r2SCAN meta-GGA gives zirconium digermanide (No. 70) a L* of 79, a redness (a*) of 1, a b* value of -1 and a C* (CIELAB color) of 2. r2SCAN+rVV10 gives La5RhS4 (No. 139) a L* of 57, a redness (a*) of 17, a b* value of -11 and a C* (CIELAB color) of 20. r2SCAN meta-GGA predicts that CuInTiSe3 (No. 11) has a L* of 71, a redness (a*) of 0.00, a b* value of 4 and a C* (CIELAB color) of 4. r2SCAN meta-GGA gives Zr4NiBi2 (I4/mcm) a L* of 74, a redness (a*) of 0.00, a b* value of 4 and a C* (CIELAB color) of 4.